First-principles data

Within HISS, a germanium dangling bond with two Si back-bonds and one Ge back-bond near the SiO2/Si0.25Ge0.75(001) interface, Si0.25Ge0.75 relaxed (1.4 Å into the Si0.25Ge0.75 from interface 1) (remark: one site in one model; shallow levels aren't counted) is found to have a lowest-energy charge state with the Fermi level at the Si0.25Ge0.75 valence band edge of 1 e and a stable charge state at the CBM of Si0.25Ge0.75 of -1 e.